First-principles data

DD-RSH-CAM predicts that the Ag_i defect in B20 RuSi (remark: the guest may have taken a host atom's site) has a distance from the Ag atom to its nearest neighbour, Si (charge +1) of 2.28 Å.